Formula & Case & Theory & Remark & log10 of the site-normalised net rate (s⁻¹) at 150 °C, parallel reactions not considered & log10 of the site-normalised net rate (s⁻¹) at 250 °C, parallel reactions not considered & log10 of the site-normalised net rate (s⁻¹) at 350 °C, parallel reactions not considered \\
\hline
a-SiO2 slab with 4.1 surface OH per nm² & reaction [CHO2]* + Mo(CO)6 → [CHO2]Mo(CO)5* + CO at a full inhibitor layer of HCOOH (bound by HCOOH + OH* → CHO2* + H2O; 4.1 per nm²), less one molecule per cell,, lateral cell area 1.45 nm², under 10 Pa of gas & transition-state theory on r2SCAN+rVV10 & not checked against measurements; from a constrained structure, not a true saddle; one patch of a glass that a learned potential made; the slab has a lower form; with estimated vibrations & -8.3 & -6.7 & -5.5 \\